Calculated properties

crystal  system  theory  remark  initial-state chemical shift of the O 1s binding energy from its mean in the defect-free film [eV]  initial-state contribution to the O 1s binding energy shift, referenced to the same atom with no defect present [eV]
amorphous InGaZnO4 of low density (5.53 g/cm³)  O atom (bonded to 3 In; 3.75 Å from the defect) at an O vacancy (charge +2; the missing O was bonded to 2 In and 1 Zn; nearest metals Zn at 2.8 Å, In at 2.9 Å, Zn at 3.2 Å, In at 3.3 Å and Ga at 3.6 Å)  DFT-r2SCAN  not checked against measurements; a learned potential made the glass; without the cell's charged background, about 0.2 eV higher per unit of positive charge; with the core hole its sign may differ  -0.03  0.26